DFT results

With r2SCAN+rVV10, we obtain for a near-interface O dangling bond bonded to two Hf for a-HfO2 on 1L-WSe2 (1.5 Å into the amorphous HfO2 from interface 1, total charge 0, reaction: O-H + H′2 → O-H′ + HH′) (remark: one path at one site in one model; HSE06 and r2SCAN have different tops; r2SCAN's zero-point terms may not suit the hybrids; not checked against measurements) an energy of the transition state relative to the neutral passivated site alone and H2 in the gas of 3.57 eV.